Ru(0001)-(2×2) with 0.25 ML of O in hcp sites, surface Ru atom (bonded to O and 9 Ru, and to Cl of the adsorbate; 1.1 Å below the adsorbate-free surface's top heavy atom; one of 2 alike) beside intact adsorbed ZrCl4, coverage 0.99 per nm² / RPBE ΔSCF on r2SCAN+rVV10 geometries (remark: its lab check passed, but had no case like this) / Ru 3d5/2 core-level binding energy relative to EF (calibrated against one experimental peak): 280.06 eV / ΔBE(Ru 3d5/2) vs. the substrate peak: 0.06 eV
amorphous Si₃N₄ bearing 4.3 NH₂ groups and 4.3 NH groups per square nanometer, adsorbed product of the step N-H* + Hf(NMe2)4 → N-Hf(NMe2)3* + HNMe2, coverage 0.86 per nm² / r2SCAN on r2SCAN+rVV10 geometries (remark: one small patch, and a learned potential made the glass; the surface is metastable, as it has a lower form; the product may have lower forms) / vacuum level (VL) shift due to the adsorbate, referenced to the adsorbate-free surface: -0.02 eV
amorphous Ga-Zn oxide (Ga:Zn = 1:2), O atom (of a hydroxyl; neighbours Zn at 2.00 Å (which has 4 O), Zn at 2.06 Å (4 O), Zn at 2.08 Å (4 O); H at 0.970 Å; 0.97 Å from the defect) at interstitial H (charge -1; as a hydroxyl; nearest metals Zn at 2.4 Å, Ga at 2.5 Å, Zn at 2.5 Å, Zn at 2.5 Å and Ga at 3.0 Å) / HSE06 ΔSCF on r2SCAN geometries (remark: a learned potential made the glass; metals trap two of the electrons, and in HSE06 such forms are almost never as stable as charge +1; without the cell's charged background, about 0.2 eV higher per unit of positive charge) / XPS chemical shift ΔEb of the O 1s level relative to its mean in the defect-free film: 1.57 eV
heavily phosphorus-doped 3C-SiC (F-43m, doping concentration 3.0×10²¹ cm⁻³, 6.25% Si-site substitution), periodic array of neutral dopants, at the undoped r2SCAN lattice, no spin-orbit coupling / HSE06 on r2SCAN geometries (remark: not checked against measurements) / EF − EC (undoped host with the same number of electrons in jellium): 1.017 eV
unmodified anatase TiO₂(101), etch step *TiCl + HCl(g) → *TiCl-Cl + H (on 1 O) (HCl splitting its H-Cl bond; once the site has reacted with 1 HCl), 1.16 nm² cell / rev-vdW-DF2//r2SCAN+rVV10 (remark: not checked against measurements; other bonds change too; the product isn't quite the equation's) / reaction energy ΔEr from the isolated reactants to the product: -0.95 eV
clean Ta-terminated θ-TaN(0001) surface with an adsorbed Ru_3 cluster, lowest flat-lying form / PBEsol / min. d(Ru–Ru), intracluster: 2.86 Å / distance to the nearest surface Ta atom: 2.49 Å / Σq_Bader over the cluster atoms: -2.05 e / cluster net spin magnetic moment from Hirshfeld analysis: 0.0 μ_B / cluster adhesion energy referenced to the unrelaxed gas-phase cluster in its supported shape (positive means bound): 17.19 eV
Si₀.₅Ge₀.₅(001) 2×1, Cl-covered, strained to Si, −2.0%, reaction H2(g) + Cl* → H* + HCl(g) (exchange with a surface group; the two bonds swap partners) at a surface Si atom, 2.36 nm² cell / ωB97M-V//r2SCAN+rVV10 with a CCSD(T) cluster correction (remark: not checked against measurements; one random arrangement of the alloy) / adsorption energy prior to reaction, negative for binding: -0.04 eV / overall reaction energy, from separated reactants to separated products: 0.69 eV / reaction energy ΔE, separated reactants → adsorbed products (before desorption): 0.52 eV / desorption energy of the gaseous product: 0.17 eV
monoclinic HfO2 [P21/c], C on O's site, on the O site with 4 Hf neighbours at a mean 2.20 Å, net spin 1 μB at charge -1 and 0 μB at charge -2 / HSE06 (remark: one charge is never the lowest (negative U); such barriers missed their lab check, and real ones can be far lower) / classical electron trapping barrier from configuration-coordinate potential energy curves, defect charge -1 before capture: 0.81 eV / Marcus electron-capture barrier, q = -1: 0.80 eV
TaC [Fm3̄m], dissolved Co, rich limits set by the pure elements or spontaneous vacancies, ignoring other compounds / RPBE on r2SCAN geometries (remark: the same calculation in r2SCAN missed its lab check) / equilibrium Ea for Ta-vacancy-assisted diffusion from the ground-state site, Ta-rich: 6.44 eV / activation energy for C-vacancy-mediated diffusion at equilibrium under Ta-rich conditions, referenced to the most stable site: 2.43 eV / activation energy for Ta-vacancy-mediated diffusion at equilibrium under C-rich conditions, referenced to the most stable site: 6.02 eV / equilibrium Ea for C-vacancy-assisted diffusion from the ground-state site, C-rich: 3.68 eV
Si replacing one Ni atom at a depth of 0.7 Å in Ni-terminated δ-Ni₂Si(100), axes b < a < c / RPBE on rescaled rev-vdW-DF2 geometries (remark: the same calculation in rev-vdW-DF2 missed its lab check on pure metals; the clean slab may be magnetic) / substitution energy of Si for Ni relative to solid Si and ferromagnetic bulk Ni: 0.32 eV
H₂S on a clean germanium (100) surface, p(2×2) reconstruction with asymmetric (buckled) dimers, coverage 0.78 per nm², intact / RPA+rSE@PBEsol//r2SCAN+rVV10 (remark: this method missed its lab check) / adsorption energy E_ads (negative = exothermic): -0.68 eV
gas-phase dissociative electron attachment e⁻ + Zn(OMe) → Zn + OCH3⁻ / PBE0-D3(BJ)//ωB97X-D3(BJ) (remark: not checked against measurements) / thermodynamic threshold energy at 0 K: -0.29 eV
oxygen substituting for sulfur in a free-standing black-phosphorus-like puckered GeS monolayer / r2SCAN+rVV10 (remark: a lower bound, as the guest's own compounds aren't counted; not checked against measurements) / formation energy at q = 0 under germanium-rich conditions with O₂ gas as the oxygen source: -1.82 eV / formation energy at q = 0 under sulfur-rich conditions with O₂ gas as the oxygen source: -1.50 eV
cubic diamond (C), hafnium substitutional (Hf_{C}), neutral, 1e20 defects/cm³ / r2SCAN + T-matrix and Boltzmann transport (remark: this method missed its lab check) / average phonon-defect relaxation rate 1/τ at 4 THz, force-constant change only: 0.48 ns⁻¹ / average phonon-defect relaxation rate 1/τ at 6 THz, force-constant change only: 2.6 ns⁻¹ / average phonon-defect relaxation rate 1/τ at 8 THz, force-constant change only: 9.9 ns⁻¹ / average phonon-defect relaxation rate 1/τ at 12 THz, force-constant change only: 120 ns⁻¹ / average phonon-defect relaxation rate 1/τ at 16 THz, force-constant change only: 200 ns⁻¹ / average phonon-defect relaxation rate 1/τ at 24 THz, force-constant change only: 140 ns⁻¹
RuAl [Pm3̄m], step along [010] on the Al-ended (100) surface, unreconstructed, one layer high, from the vicinal (301) surface with terraces 8.9 Å wide, lowest-energy edge termination in PBEsol at midway chemical potentials, whose least coordinated atom is Al with 6 neighbours, with 0.5 more Al atoms per period than the crystal and its terraces would have, for the Ru atom with 12 neighbours within 3.09 Å / PBEsol / z − z_bulk (z along the outward normal of the vicinal surface): 0.09 Å / mean bond-length relaxation (d − d_bulk)/d_bulk: -0.4 % / mean energy of the filled d states (EF set to zero): -2.48 eV
perovskite SrTiO3 with 1 Ba for Sr in 4 formula units, (110) film at 0% biaxial strain, space group Pm / PBEsol (remark: not checked against measurements; for one orientation of the dopants) / ω_min of the optical phonons at Γ (20-atom cell, nonanalytic term excluded): 36 cm-1 / highest Γ-point optical phonon frequency (20-atom cell, without LO-TO splitting): 813 cm-1